Relaxed structures from a DFT study of the recoil ejection of O from the surface of initially bare Ru(10-10), then modified (added O: 2.2 per nm²)

They can include metastable forms, forms that only their symmetry keeps from distorting, and reference structures, such as a clean host or a free molecule. Many lattices were held, and may come from another functional. Learned potentials proposed many of the starting structures, and made any amorphous part.

A slab (2 O and 64 Ru atoms), relaxed in r2SCAN with the first 16 atoms held:
66
Lattice="10.788 0 0 0 8.5036 0 0 0 22.7" pbc="T T F"
Ru 0 1.063 2
Ru 2.697 1.063 2
Ru 5.394 1.063 2
Ru 8.091 1.063 2
Ru 0 5.315 2
Ru 2.697 5.315 2
Ru 5.394 5.315 2
Ru 8.091 5.315 2
Ru 1.349 3.189 2.779
Ru 4.045 3.189 2.779
Ru 6.742 3.189 2.779
Ru 9.44 3.189 2.779
Ru 1.349 7.441 2.779
Ru 4.045 7.441 2.779
Ru 6.742 7.441 2.779
Ru 9.44 7.441 2.779
Ru 1.344 1.065 4.275
Ru 4.039 1.064 4.274
Ru 6.75 1.063 4.275
Ru 9.446 1.062 4.276
Ru 1.349 5.316 4.281
Ru 4.049 5.317 4.279
Ru 6.74 5.313 4.279
Ru 9.44 5.315 4.281
Ru 0 3.188 5.052
Ru 2.698 3.189 5.053
Ru 5.393 3.182 5.061
Ru 8.094 3.192 5.054
Ru 0.002 7.443 5.052
Ru 2.695 7.444 5.052
Ru 5.396 7.447 5.062
Ru 8.09 7.446 5.053
Ru 0.002 1.064 6.665
Ru 2.703 1.072 6.675
Ru 5.395 1.063 6.696
Ru 8.086 1.052 6.676
Ru 0.001 5.317 6.668
Ru 2.695 5.313 6.662
Ru 5.396 5.316 6.663
Ru 8.092 5.31 6.663
Ru 1.35 3.193 7.427
Ru 4.042 3.209 7.397
Ru 9.435 3.197 7.426
Ru 1.354 7.433 7.427
Ru 6.746 7.42 7.399
Ru 9.436 7.437 7.428
Ru 6.742 3.166 7.453
Ru 4.046 7.463 7.45
Ru 1.324 1.04 8.968
Ru 6.763 1.041 8.979
Ru 4.021 1.084 8.979
Ru 9.466 1.087 8.969
Ru 1.34 5.299 8.986
Ru 4.027 5.339 8.958
Ru 6.761 5.288 8.963
Ru 9.445 5.331 8.988
Ru 0.014 3.182 9.657
Ru 2.683 3.191 9.715
Ru 8.123 3.21 9.664
Ru 5.354 3.251 9.686
Ru 2.67 7.417 9.662
Ru 5.425 7.378 9.689
Ru 8.108 7.444 9.718
Ru 10.769 7.452 9.656
O 6.72 0.009 10.729
O 4.064 2.116 10.731
